First-principles data

- (011)-oriented HoK₂Cl₅ surface (space group Pnma, no. 62): r2SCAN+rVV10 energy of adsorption of CO using the density functional chosen for this attempt -0.43 eV